{"compound": "RbKBrI", "space_group": "P4/mmm, No. 123", "system": "(110) facet, 7.1 Å film", "method": "HSE03", "valence band maximum below the vacuum level [eV]": 6.42}
{"compound": "MgSnGe4O6", "space_group": "Pmm2, No. 25", "method": "r2SCAN+rVV10", "ΔHf [eV per atom]": -1.41}
{"compound": "LaRhSi3", "space_group": "I4mm, No. 107", "system": "Sb-for-Si substitution (Sb_Si) (5-fold site), 1 in 15", "method": "PBE", "remark": "doubtful: the average over energy may be far from the value at the Fermi level itself, and can even change the other way", "average DOS within approximately ±0.4 eV of the Fermi level [states/eV per atom]": 0.329}
{"compound": "ordered MoS1.5Te0.5", "space_group": "Cm, No. 8", "system": "free-standing 2D crystal, 1 layer", "method": "LDA", "valence band maximum below the vacuum level [eV]": 5.63}
{"compound": "MnFeAl2F10", "space_group": "C2/m, No. 12", "method": "HSE06", "theoretical band gap [eV]": 4.59}
{"compound": "Y3AlO6", "space_group": "R3", "method": "PBEsol", "electron effective mass m* [m0]": 0.53}
{"compound": "ordered Hf0.25Ti0.75O2", "space_group": "Cmmm, No. 65", "system": "neutral vacancy on the O sublattice (V_O) (site 3 of 3), 24-atom cell", "method": "PBEsol", "remark": "doubtful: the moment doesn't fit the electron count, so bands are partly filled on this k-mesh", "total spin magnetic moment of the cell [μB]": 0.616, "maximum site-projected spin moment [μB]": 0.183}
{"compound": "Fe3Co2", "space_group": "R-3m, No. 166", "system": "(0001) facet, 12.3 Å film", "method": "PBE", "electron work function [eV]": 4.38}
{"compound": "CdZn2In2O6", "space_group": "R3m, No. 160", "system": "neutral antisite Zn on the In sublattice (Zn_In) (5-fold site), 44-atom cell", "method": "r²SCAN", "remark": "doubtful", "theoretical largest gap near EF [eV]": 0.465}
{"compound": "copper (Cu)", "method": "PW91", "average DOS within approximately ±0.4 eV of the Fermi level [states/eV per atom]": 0.326}
{"compound": "Sc4YN5", "space_group": "C2/m, No. 12", "system": "neutral vacancy on the Y sublattice (V_Y), 50-atom cell", "method": "revPBE", "theoretical largest gap near EF [eV]": 0.457, "theoretical HOMO-LUMO gap [eV]": 0.000}
{"compound": "calcium hexaboride (CaB6)", "space_group": "Pm-3m, No. 221", "system": "(110) facet, 8.8 Å film", "method": "r²SCAN", "specific surface energy [J/m²]": 3.14}
{"compound": "ditantalum silicide (Ta2Si)", "space_group": "I4/mcm, No. 140", "system": "(101) facet, 5.9 Å film", "method": "PBE", "specific surface energy [J/m²]": 2.58}
{"compound": "CuCrS2", "space_group": "R3m", "system": "neutral H interstitial, 28-atom cell", "method": "r2SCAN+rVV10", "total spin magnetic moment of the cell [μB]": 22, "maximum site-projected spin moment [μB]": 2.775}
{"compound": "Si3GeSn2", "space_group": "I-4m2, No. 119", "system": "(100) facet, 8.3 Å film, hydrogen-capped", "method": "LDA", "conduction band minimum below the vacuum level [eV]": 3.64}
{"compound": "β-Si3N4", "space_group": "P63/m", "method": "HSE06", "theoretical largest gap near EF [eV]": 5.784, "theoretical HOMO-LUMO gap [eV]": 5.784, "observed": "Si3N4 (amorphous): band gap = 5.0 eV (approximate value)"}
{"compound": "Pb4SnTe2S3", "space_group": "C2/m, No. 12", "method": "PBEsol", "V/N [Å^3/atom]": 28.1}
{"compound": "tungsten (W)", "system": "thin (111)-oriented layer, about 7 Å thick, with Nb for the outermost W", "method": "optB86b-vdW", "electron work function [eV]": 3.69}
{"compound": "3C-SiC", "space_group": "F-43m", "system": "Bi substituting for Si, 1 in 16", "method": "PBEsol", "remark": "doubtful", "substitution energy [eV]": 5.53}
{"compound": "Ni4GeSi3", "space_group": "Pmm2", "method": "LAK", "remark": "doubtful: it includes the strain energy of another functional's geometry", "ΔHf [eV per atom]": -0.21}
{"compound": "FeCo", "system": "thin (110)-oriented layer, about 8 Å thick, with Al for the outermost Co", "method": "PBEsol", "⟨dNN⟩ [angstrom]": 2.411, "geometric thickness (center to center of the outermost atoms) [angstrom]": 6.575, "distance from a substituent to the closest unsubstituted atom of the slab [angstrom]": 2.465}
{"compound": "CdCoBr4", "system": "sheet", "method": "PBE", "magnetization M [μ_B/atom]": 0.50}
{"compound": "HfZrCN", "space_group": "R3m, No. 160", "system": "P-for-C substitution (P_C), 1 in 7", "method": "MACE-MPA-0 (machine-learned potential)", "substitution energy [eV]": 0.95}
{"compound": "cadmium (Cd)", "space_group": "Fm-3m, No. 225", "system": "(111) facet, 12.6 Å film", "method": "PBEsol", "⟨dNN⟩ [angstrom]": 3.083, "vertical distance between the film's topmost and bottommost nuclei [angstrom]": 10.28, "minimum nearest-neighbour distance [angstrom]": 3.083}